Calculated properties

intermetallic Ti3Pt4 in I4/mmm, #139, -1.6% strain applied along the [100] axis / DFT-PBEsol / minimum optical phonon frequency ω_min at the Γ point (imaginary modes negative) 64.76 cm-1